## ordered Ge₀.₅Sn₀.₅O₂ [Cmmm]
DFT (PBE) results
electron effective mass m*: 0.16 m0

## MoCu₅ [R3̄c], (0001) plane strained biaxially by -1.5%
DFT-LDA results
cell volume per atom: 11.6 Å³/atom

## Pb2SnTiO6 [Imm2]
B3LYP results
calculated lowest direct bandgap: 4.439 eV

## AlScO₃ [P3m1], 4.5 GPa
r2SCAN meta-GGA results
electron effective mass m*: 0.47 m0

## Ti₂V₂Si₃Ni [Pm]
r2SCAN meta-GGA results
remark: doubtful: it includes the strain energy of another functional's geometry
enthalpy of formation: -0.53 eV per atom

## SnS₂ [I4̄2d]
PBE+D3 results
calculated band gap Eg: 1.62 eV
observed: SnS2 (hexagonal, P-3m1): band gap = 2.3 eV

## BaTeO₃ [P2₁/m]
SevenNet-l3i5 (machine-learned potential) results
enthalpy of formation: -1.95 eV per atom

## gamma-TeO₂, (100) plane strained biaxially by -1%
DFT (PBE) results
electron effective mass m*: 0.70 m0

## CaZrO₃ [P4mm]
DFT (PBE) results
volumetric mass density: 4.082 g/cm^3
average nearest-neighbor distance ⟨dNN⟩: 2.095 Å
lattice parameter a: 4.052 Å
mean distance between the calcium site and the 4 closest atoms: 2.402 Å
observed: CaZrO3 (perovskite type, Pnma): density = 4.621 g/cm³ (X-ray cell volume)

## Pt3NiGeSi3 [Pm], -1.6% biaxial strain in the (001) plane
DFT (PBE) results
maximum first-shell bond length around platinum: 3.027 Å
strain perpendicular to the (001) plane: 1.846 %

## RhPtO₄ [Cmmm], -1.5% uniaxial deformation along [010]
MACE-MPA-0 (machine-learned potential) results
cell volume per atom: 11.0 Å³/atom

## LuAg₂GaO₄ [C2/m]
DFT (PBE) results
cell volume per atom: 14.2 Å³/atom

## Sr₃VSbBi₂ [Cmce]
DFT (PBE) results
total magnetic moment per atom: 0.29 Bohr magnetons per atom

## CSi₂O₆ [C222]
DFT (PBEsol) results
volumetric mass density: 2.583 g/cm^3
average nearest-neighbor distance ⟨dNN⟩: 1.486 Å
lattice parameter a: 4.907 Å
b: 8.160 Å
lattice constant c: 5.273 Å
mean distance between the carbon site and the 4 closest atoms: 1.377 Å

## In2GaAlS6 [P-6m2]
RPBE+D3 results
electron effective mass m*: 0.09 m0

## Bi₂RuFeO₆ [P4/mmm]
DFT (PBE) results
remark: doubtful: it includes the strain energy of another functional's geometry
enthalpy of formation: -0.95 eV per atom